formula  space group  system  method  remark  result  experiment
Tl4MoO5  P63  -  r²SCAN  -  density 6.32 g/cm³; cohesive energy 4.12 eV/atom  -
γ-FeTiH2  #65  -  r²SCAN  -  bulk modulus 162 GPa  -
CoRb2Se2F  #164  -  r²SCAN+rVV10  -  volume 21.7 Å³/atom  -
CoAcO3  #167  -  r²SCAN  -  largest atomic moment 2.83 μB; magnetisation 0.39 T; size of the spin polarisation at Fermi level 37 %; lead of parallel spins over the best other order 169.5 meV per magnetic atom  -
Ag4P2O7  Cm  -  r²SCAN  -  density 5.20 g/cm³; energy above competing phases 25 meV/atom; cohesive energy 4.32 eV/atom  Ag4P2O7 (phase not stated): density 5.31 g/cm³ (293 K)
lead chloride iodide  #62  -  r²SCAN+rVV10  -  energy of formation -1.10 eV/atom  -
AlLiGeO4  #74  -  r²SCAN  -  calculated band gap 3.73 eV  -
KSe  P-62m  -  r²SCAN  -  net moment 0.00 μB/atom  -
Ni3Te4  C2/m  -  r²SCAN  -  net moment 0.00 μB/atom  -
Y12Ni7  Im-3  -  r²SCAN  -  largest atomic moment 0.19 μB; magnetisation 0.11 T; size of the spin polarisation at Fermi level 15 %; lead of parallel spins over the best other order 57 meV per magnetic atom  -
ZnCu2O4  #227  (100) surface plane  learned potential, on a structure that it relaxed and DFT didn't  -  adsorption energy of H by a learned potential, which relaxed the structure -2.36 eV; adsorption energy of OH by a learned potential, which relaxed the structure 0.95 eV; adsorption energy of H less that of OH by a learned potential, which relaxed the structure -3.32 eV  -
LaEuHf3N5  R3m  -  r²SCAN  the magnetic order is undecided  net moment 0.69 μB/atom  -
GaY2As  #59  -  r²SCAN  -  largest atomic moment 0.15 μB; magnetisation 0.03 T; size of the spin polarisation at Fermi level 29 %; lead of parallel spins over the best other order 21 meV per magnetic atom  -
magnesium cobalt hydride  #107  gap: HSE06, wavelength: 589, thickness: 500  r²SCAN+rVV10 with independent particles and HSE06's gap, where absorption reaches 1 per μm  by direct transitions alone, 1.63 eV above the indirect gap  photon energy at which absorption reaches 1 per μm 2.65 eV  -
Nb3MnS6  #182  -  r²SCAN  -  density 4.73 g/cm³; energy above competing phases -25 meV/atom; cohesive energy 5.35 eV/atom; states at Fermi level 0.33 per eV per atom  density 4.78 g/cm³ (X-ray)
KNa(NO3)2  R-3  -  r²SCAN, from the elastic constants  -  longitudinal sound speed of a polycrystal 4.13 km/s; shear sound speed of a polycrystal 2.04 km/s; Debye temperature from the elastic constants 257 K  -
GaLi2NaP2  #122  -  DD-r²SCANH with spin-orbit coupling  -  excess of the least direct gap over the band gap by DD-r2SCANH 0.00 eV  -
AlScBa2Te2Se3  #36  -  r²SCAN+rVV10  -  net moment 0.00 μB/atom  -
SnTl2F6  #225  -  r²SCAN+rVV10  -  shear modulus 7 GPa; Young's modulus 19 GPa  -
SrAgTeF  P4/nmm  -  HSE06  -  net moment 0.00 μB/atom  -
Lu3GaO6  Cmc21  -  r²SCAN  -  volume 12.5 Å³/atom  -
NiAs-type MnSe  P63/mmc  -  spin-polarised G₀W₀@HSE06  -  margin from the conduction edge up to the lowest empty d level by G0W0 from HSE06 0.00 eV  -
NiKO2  #12  -  r²SCAN+U  the magnetic order is undecided  net moment 0.25 μB/atom  -
MoFe3B2  Fmm2  -  r²SCAN  -  net moment 0.00 μB/atom  -
AgTm2NaTe4  #12  -  HSEsol  -  energy of formation -1.25 eV/atom  -
RuNiSr4O8  #65  -  r²SCAN+U  -  density 5.63 g/cm³  -
Pt2CoFe  #123  -  r²SCAN+rVV10  -  density 15.55 g/cm³; energy above competing phases 53 meV/atom; cohesive energy 5.77 eV/atom; states at Fermi level 0.63 per eV per atom  -
Na2GeB3  #166  -  HSE06  -  calculated band gap 1.66 eV  -
Na2S2O7  C2  -  r²SCAN  -  electronic permittivity by r2SCAN 2.19  -
MoVCsCl6  #156  -  PBE  -  volume 32.4 Å³/atom  -
NiF3  R-3  -  HSE06  -  calculated least direct gap 2.22 eV  -
SrNaAs  #129  -  PBE  -  density 3.68 g/cm³; energy above competing phases 24 meV/atom; cohesive energy 2.74 eV/atom  -